Simulation summary

compound  space group  case  method  remark  result
ordered Cd0.5Zn0.5S  Cm  -  PBEsol  -  hole mass (harmonic mean over directions) 0.320 m_e
TaV2WSi4  Pmmm  external pressure of 4 GPa  PW91  -  density of states within about 0.2 eV of the Fermi level 0.625 states/eV per atom
BaAlSiH  P3m1  -0.5% biaxial strain in the (0001) plane  LDA (VWN)  -  hole mass (harmonic mean over directions) 0.684 m_e
ZnSiO3  R32  uniaxial strain ∥ [0001]: +3.6%  GW (G₀W₀@PBE)  -  calculated smallest direct gap 5.212 eV
Cu3PAs  P-6m2  -  rev-vdW-DF2  doubtful: it includes the strain energy of another functional's geometry  formation energy 0.2 eV/atom
Cd3SSeTe  P3m1  -1.5% biaxial strain in the (0001) plane  PBEsol  -  lowest optical phonon at the zone centre (negative if imaginary) 23.24 cm⁻¹
alpha-MoB2  -  (0001)-plane biaxial strain: -3%, cell clamped out of plane  PET-OMAD-S (machine-learned potential)  without LO-TO splitting  highest zone-center phonon frequency 972 cm-1
ordered Sc0.5In0.5N  P4/mmm  uniaxial strain ∥ [110]: -0.5%  r²SCAN0  -  calculated band gap 2.6 eV